DFT results

Within r2SCAN meta-GGA, Zn<sub>2</sub>SSe in Pmn2<sub>1</sub>, orthorhombic is found to have a longest distance from Zn to its first shell of neighbours of 2.452 Å. Within DFT (PBE), Ba<sub>2</sub>ZnS<sub>3</sub> in Pnma, orthorhombic is found to have a longest distance from Zn to its first shell of neighbours of 2.480 Å. Within DFT-LDA, ZnSnO<sub>3</sub> in C2/m, monoclinic (uniaxially strained by +1.5% along [001]) is found to have a longest distance from Zn to its first shell of neighbours of 1.987 Å and a mean transverse strain of -0.458 %. Within DFT (PBE), Cs2LaTe6YZn2 in C2/m, monoclinic (+1% uniaxial strain along [001]) is found to have a longest distance from Zn to its first shell of neighbours of 2.792 Å and a mean transverse strain of -0.184 %. Within DFT (PBEsol), Mg<sub>6</sub>ZnO<sub>7</sub> in C2/m, monoclinic (under biaxial strain of -1% in the (100) plane) is found to have a longest distance from Zn to its first shell of neighbours of 2.133 Å and a strain normal to the (100) plane of 0.468 %. Within DFT (PBEsol), ZnSiO3 in C2/m (-2.25% uniaxial strain along [010]) is found to have a longest distance from Zn to its first shell of neighbours of 2.002 Å and a mean transverse strain of 0.469 %. MgZnO<sub>2</sub> in C2/m, monoclinic (uniaxially strained by +2% along [001]) was studied in DFT (PBEsol), where its longest distance from Zn to its first shell of neighbours equals 2.164 Å and its mean transverse strain equals -0.504 %. MgZnSi<sub>2</sub>N<sub>4</sub> in P2<sub>1</sub>, monoclinic (under biaxial strain of -0.75% in the (001) plane) was studied in DFT (PBEsol), where its longest distance from Zn to its first shell of neighbours equals 2.060 Å and its strain normal to the (001) plane equals 0.610 %. Within DFT (PBEsol), PbZnS<sub>2</sub> in Cm, monoclinic (under biaxial strain of -1.5% in the (010) plane) is found to have a longest distance from Zn to its first shell of neighbours of 2.268 Å and a strain normal to the (010) plane of 0.588 %. Mg<sub>3</sub>Cd<sub>3</sub>Zn<sub>2</sub>S<sub>8</sub> in C2/m, monoclinic (at 4.5 GPa) was studied in DFT (PBE), where its longest distance from Zn to its first shell of neighbours equals 2.567 Å and its change in volume equals -5.146 %. Within DFT (PBEsol), MgHg<sub>3</sub>ZnTe<sub>5</sub> in Imm2, orthorhombic (under biaxial strain of +1.5% in the (100) plane) is found to have a longest distance from Zn to its first shell of neighbours of 2.694 Å and a strain normal to the (100) plane of -1.291 %. Within DFT (PBEsol), MgZn<sub>2</sub>O<sub>3</sub> in Cc, monoclinic (uniaxially strained by -3% along [001]) is found to have a longest distance from Zn to its first shell of neighbours of 1.992 Å and a mean transverse strain of 1.050 %. Within DFT (PBE), Mg<sub>5</sub>ZnO<sub>6</sub> in C2/m, monoclinic (under biaxial strain of -2% in the (001) plane) is found to have a longest distance from Zn to its first shell of neighbours of 2.154 Å and a strain normal to the (001) plane of 1.005 %. Within DFT (PBE), PdNi<sub>2</sub>ZnSb<sub>4</sub> in P2/m, monoclinic (under biaxial strain of +3% in the (100) plane) is found to have a longest distance from Zn to its first shell of neighbours of 2.937 Å and a strain normal to the (100) plane of -2.174 %. Within DFT (PBE), Pb<sub>6</sub>CdZnSe<sub>8</sub> in P2/m, monoclinic (under biaxial strain of +1.5% in the (001) plane) is found to have a longest distance from Zn to its first shell of neighbours of 2.455 Å and a strain normal to the (001) plane of -0.807 %. Within DFT (PBEsol), Ti<sub>3</sub>Zn in Pmm2, orthorhombic (under biaxial strain of +0.75% in the (001) plane) is found to have a longest distance from Zn to its first shell of neighbours of 2.871 Å and a strain normal to the (001) plane of -0.622 %. Within DFT (PBE), Nd<sub>2</sub>Zn<sub>3</sub>Tl<sub>3</sub> in Pmmm, orthorhombic is found to have a longest distance from Zn to its first shell of neighbours of 3.400 Å. MgCdZn2O4 in Amm2 was studied in DFT (PBE), where its longest distance from Zn to its first shell of neighbours equals 2.072 Å. Within DFT (PBE), Mg2Zn2TeSe3 in Fmm2 (-1.5% biaxial strain in the (001) plane) is found to have a longest distance from Zn to its first shell of neighbours of 2.644 Å and a strain normal to the (001) plane of 1.781 %. CdZnSnO<sub>4</sub> in Imma, orthorhombic was studied in DFT (PBEsol), where its longest distance from Zn to its first shell of neighbours equals 2.081 Å. Within r2SCAN meta-GGA, H<sub>2</sub>ZnSO<sub>5</sub> in P-1, triclinic (under biaxial strain of -2.4% in the (100) plane) is found to have a longest distance from Zn to its first shell of neighbours of 2.204 Å and a strain normal to the (100) plane of 2.014 %. MgCd<sub>2</sub>Zn<sub>2</sub>O<sub>5</sub> in C2/m, monoclinic (uniaxially strained by -2.25% along [100]) was studied in DFT (PBE), where its longest distance from Zn to its first shell of neighbours equals 2.359 Å and its mean transverse strain equals 0.844 %. Within DFT (PBEsol), HgZn<sub>4</sub>S<sub>3</sub>Se<sub>2</sub> in Cm, monoclinic (under biaxial strain of +2% in the (0001) plane) is found to have a longest distance from Zn to its first shell of neighbours of 2.448 Å and a strain normal to the (0001) plane of -1.339 %. Within DFT (PBE), Cd2ZnS3 in Imm2 is found to have a longest distance from Zn to its first shell of neighbours of 2.400 Å. Within PBE+D3(BJ), H<sub>4</sub>MgZnO<sub>4</sub> in C2/m, monoclinic (uniaxially strained by +1.5% along [010]) is found to have a longest distance from Zn to its first shell of neighbours of 2.143 Å and a mean transverse strain of -0.370 %. Within DFT (PBEsol), Zn<sub>3</sub>S<sub>2</sub>Se in Imm2, orthorhombic (under biaxial strain of -2% in the (010) plane) is found to have a longest distance from Zn to its first shell of neighbours of 2.427 Å and a strain normal to the (010) plane of 1.633 %. Within DFT (PBEsol), Sc3Zn2CdGa3O12 in Cm (-1% uniaxial strain along [010]) is found to have a longest distance from Zn to its first shell of neighbours of 1.975 Å and a mean transverse strain of 0.336 %. Within DFT (PBEsol), MgHgZnTe<sub>3</sub> in Imm2, orthorhombic is found to have a longest distance from Zn to its first shell of neighbours of 2.659 Å. Within DFT (PBE), Zn<sub>3</sub>SO<sub>2</sub> in Cmc2<sub>1</sub>, orthorhombic (under biaxial strain of +0.5% in the (001) plane) is found to have a longest distance from Zn to its first shell of neighbours of 2.028 Å and a strain normal to the (001) plane of -0.409 %. Within r2SCAN meta-GGA, Ag<sub>3</sub>Zn<sub>3</sub>Ge<sub>2</sub> in Pmm2, orthorhombic is found to have a longest distance from Zn to its first shell of neighbours of 2.942 Å. Mg<sub>2</sub>CdZnO<sub>4</sub> in Pm, monoclinic (under biaxial strain of +1.6% in the (001) plane) was studied in DFT (PBE), where its longest distance from Zn to its first shell of neighbours equals 2.050 Å and its strain normal to the (001) plane equals -1.609 %. Within DFT (PBEsol), NaZnO<sub>4</sub> in P2/m, monoclinic (uniaxially strained by +0.75% along [010]) is found to have a longest distance from Zn to its first shell of neighbours of 2.095 Å and a mean transverse strain of -0.235 %.